Computed values

Formula, Space group, Functional, Result
NiPtAu2, R3m, DFT (r2SCAN), Ni–Pt nearest-neighbor distance 2.55 Å; Ni–Au nearest-neighbor distance 2.67 Å; NN Au–Au separation 2.81 Å
lithium titanium fluoride (LiTiF5), C2/c, DFT (r2SCAN), Ti–F nearest-neighbor distance 1.84 Å; Li–F nearest-neighbor distance 1.86 Å
WPdPt2, P4/mmm, DFT (r2SCAN), W–Pt nearest-neighbor distance 2.72 Å; NN Pd–Pd separation 2.78 Å
AcRb2SbTe4, P2/m, r²SCAN+rVV10, Sb–Te nearest-neighbor distance 3.13 Å; Ac–Te nearest-neighbor distance 3.31 Å; Rb–Te nearest-neighbor distance 3.59 Å
La4Ba2As3O2, I4/mmm, r²SCAN+rVV10, La–O nearest-neighbor distance 2.47 Å; Ba–O nearest-neighbor distance 2.64 Å; La–As nearest-neighbor distance 3.12 Å
Mg-In-Ga compound MgIn8Ga2, Cmmm, DFT (r2SCAN), In–Ga nearest-neighbor distance 2.88 Å; Mg–In nearest-neighbor distance 3.14 Å
La-Rh-Bi compound LaRhBi3, Pbcm, r²SCAN+rVV10, Rh–Bi nearest-neighbor distance 2.76 Å; NN Bi–Bi separation 3.15 Å; La–Bi nearest-neighbor distance 3.32 Å
CoCrO4·H2O, C2/c, r²SCAN+U, O–H nearest-neighbor distance 0.99 Å; Cr–O nearest-neighbor distance 1.63 Å; Co–O nearest-neighbor distance 2.00 Å
CaMg3Ag2, P63/mmc, DFT (r2SCAN), Mg–Ag nearest-neighbor distance 2.81 Å; NN Mg–Mg separation 3.01 Å; Ca–Ag nearest-neighbor distance 3.25 Å
TiFeLaBaO6, F-43m, r²SCAN+U, Ti–O nearest-neighbor distance 1.96 Å; Fe–O nearest-neighbor distance 2.01 Å; Ba–O nearest-neighbor distance 2.80 Å; La–O nearest-neighbor distance 2.80 Å
Mo2LuO7F, P2/c, DFT (r2SCAN), Mo–O nearest-neighbor distance 1.71 Å; Lu–F nearest-neighbor distance 2.11 Å
Ag3VSe4, Pmn21, r²SCAN+rVV10, V–Se nearest-neighbor distance 2.27 Å; Ag–Se nearest-neighbor distance 2.58 Å
Ni2PuGeH, Cmcm, DFT (r2SCAN), Ni–H nearest-neighbor distance 1.72 Å; Ni–Ge nearest-neighbor distance 2.39 Å; Pu–H nearest-neighbor distance 2.66 Å
La8AgZn2, C2/m, DFT (r2SCAN), La–Zn nearest-neighbor distance 3.02 Å; La–Ag nearest-neighbor distance 3.18 Å
NaGdHgF6, P3, DFT (r2SCAN), Na–F nearest-neighbor distance 2.28 Å; Gd–F nearest-neighbor distance 2.32 Å; Hg–F nearest-neighbor distance 2.39 Å
ordered Sr0.4Ca0.6, Ibam, DFT (r2SCAN), NN Ca–Ca separation 3.56 Å; Sr–Ca nearest-neighbor distance 3.93 Å
Ag-Zn-Ga compound Ag2Zn3Ga3, C2/m, DFT (r2SCAN), NN Zn–Zn separation 2.58 Å; Ag–Zn nearest-neighbor distance 2.62 Å; Ag–Ga nearest-neighbor distance 2.66 Å; NN Ga–Ga separation 2.66 Å
radtkeite (Hg3S2ICl), -, r²SCAN+rVV10, Hg–S nearest-neighbor distance 2.42 Å; Hg–Cl nearest-neighbor distance 2.79 Å; Hg–I nearest-neighbor distance 3.03 Å
RaBi6O20P4, P-1, DFT (r2SCAN), P–O nearest-neighbor distance 1.53 Å; Bi–O nearest-neighbor distance 2.14 Å; Ra–O nearest-neighbor distance 2.75 Å
Ti-W-Ga compound Ti5WGa4, P4/mmm, DFT (r2SCAN), Ti–Ga nearest-neighbor distance 2.73 Å; Ti–W nearest-neighbor distance 2.76 Å
cadmium uranium oxide (Cd2UO5), C2/c, DFT (r2SCAN), U–O nearest-neighbor distance 1.97 Å; Cd–O nearest-neighbor distance 2.16 Å
Ca4Mg3Au, P4/mmm, DFT (r2SCAN), Ca–Au nearest-neighbor distance 3.14 Å; Ca–Mg nearest-neighbor distance 3.42 Å
Sc-Hf-Co compound Sc3HfCo4, Pmmm, DFT (r2SCAN), Hf–Co nearest-neighbor distance 2.68 Å; Sc–Co nearest-neighbor distance 2.70 Å
IrAg3Cl2F6, C2/m, DFT (r2SCAN), Ir–F nearest-neighbor distance 1.89 Å; Ag–Cl nearest-neighbor distance 2.46 Å; Ag–F nearest-neighbor distance 2.51 Å